Formula; Symmetry; Case; Method; Remark; Result; experiment
PdNi2; C2/c; -; DFT (PBEsol); -; "lattice constant a 4.448 Å; cell parameter along the b axis 7.667 Å; length of lattice vector c 4.454 Å; mass density 10.41 g/cm³; ⟨dNN⟩ 2.510 Å; β angle of the conventional unit cell 109.9 deg"; -
HfZr3O8; Pmm2; Y substituting for Zr (site 2 of 2), 1 in 6; SCAN; -; "total spin moment ms of the cell 1 μ_B; highest spin moment of any atom 0.134 μ_B"; -
carborundum; P3m1; (11-20) face, film thickness 9.3 Å; hybrid DFT (HSE06); doubtful: the step to a band edge, which was taken from another method's bands, may not hold here; computed VBM–CBM gap 0.00 eV; bulk SiC (4H, P63mc): band gap = 3.23 eV (300 K)
CrN; I4/mmm; -; AM05; doubtful; DOS within ~0.4 eV of EF 0.708 states/eV per atom; -
Cd5ZnO6; P-3m1; neutral V_{O} (site 1 of 3), 36 atoms per supercell, pure elements as reference; MACE-MPA-0 (machine-learned potential); -; defect formation energy 3.34 eV; -
trigonal tellurium; P3221; (0001) face, film thickness 4.0 Å; DFT (PBEsol); -; "⟨dNN⟩ 2.588 Å; height difference between the highest and lowest nuclei in the film 1.572 Å; shortest interatomic distance 2.588 Å"; -
HfAsI; P3m1; neutral Hf_{i}, -1% biaxial epitaxial strain on (0001) (ordered-phase indexing), 27-atom simulation cell, elemental phases as reference; PBE+D3(BJ); doubtful; defect formation energy 0.48 eV; -
Cs3RbBr2I2; I4mm; -; DFT (PBEsol); -; static dielectric constant κ 8.4; -
Sc2In; P63/mmc; -; DFT (PBEsol); -; DOS within ~0.2 eV of EF 1.358 states/eV per atom; -
LiAlW2O8; P2; -; DFT (PBE); -; average volume per atom 10.6 Å³ per atom; -
α-quartz germanium(IV) oxide; -; (0001) face, film thickness 9.5 Å; DFT (PBEsol); -; surface energy γ 0.67 J/m^2; -
Co3NiSi8; Pm-3m; neutral Si_{Co}, simulation box of 24 atoms; DFT (PBE); -; DOS within ~0.4 eV of EF 0.244 states/eV per atom; -
CsCl-type IrGa; -; Si_{Ga}, 1 out of 16; DFT (PBEsol); -; substitutional energy 0.09 eV; -
In4TeSSe2; Cm; -; PBE+D3(BJ); -; "polycrystalline shear modulus in the Voigt-Reuss-Hill approximation 13.92 GPa; VRH-averaged elastic modulus E 35.47 GPa; frequency of the highest optical mode at Γ in the computed cell 261.0 1/cm; alloy formation enthalpy from the Cm parent compounds In2TeSe and In2SSe 9.436 meV per atom"; -
lanthanum lutetium oxide; P3m1; (11-20) face, film thickness 5.6 Å; DFT (PBEsol); -; "⟨dNN⟩ 2.164 Å; height difference between the highest and lowest nuclei in the film 4.511 Å; shortest interatomic distance 1.995 Å"; -
PtSeTe; P3m1; -; vdW-DF-cx; doubtful; DOS within ~0.4 eV of EF 0.320 states/eV per atom; -